URb$_3$I$_2$Cl$_6$ (No. 12) was studied in r²SCAN+U, where its heat of formation equals -1.88 eV atom⁻¹.

Within r²SCAN+rVV10, C$_{14}$H$_{14}$Cl$_2$CuN$_2$O$_2$ (#2) is found to have a heat of formation of -0.21 eV atom⁻¹.

KSbSeS (#2) was studied in r²SCAN+rVV10, where its heat of formation equals -0.84 eV atom⁻¹.

Within r²SCAN+rVV10, KBeInCl$_4$ (#11) is found to have a heat of formation of -1.72 eV atom⁻¹.

ZrNb$_{14}$W (#65) was studied in DFT-r2SCAN, where its heat of formation equals 0.03 eV atom⁻¹.

Ti$_3$TaAl$_2$ (#164) was studied in DFT-r2SCAN, where its heat of formation equals -0.34 eV atom⁻¹.

Ba$_2$PtSnO$_6$ (#166) was studied in DFT-r2SCAN, where its heat of formation equals -2.04 eV atom⁻¹.

FeCo2Pt8 (C2/m) was studied in DFT-r2SCAN, where its heat of formation equals -0.17 eV atom⁻¹.